Calculated properties

We ran r2SCAN molecular dynamics on the recoil ejection of Si(OH)2 from the surface of amorphous SiO₂ with 2.1 OSiMe3/nm² and 2.1 OH/nm² (recoil group: whole Si(OH)₂, direction: outward normal, Si-O bonds to surface: 2, depth of group's Si below highest atom: 4.83 Å, cell: 1.45 nm², temperature: 0 K) (remark: not checked against measurements; a learned potential made the glass) and found that its outward E_kin of SiO(OH)₂ after escape (estimate for 18.39 eV recoil) is 1.39 eV and its outward E_kin of SiO(OH)₂ after escape (estimate for 19.4 eV recoil) is 2.32 eV.